Pd3AgCu2Au2In4 [P3m1]
functional: r²SCAN
remark: doubtful: the cell and its end members may not have kept one structure
energy of mixing from Pd3AgCu4In4 and Pd3AgAu4In4 in the P3m1 structure: -8.595 meV/atom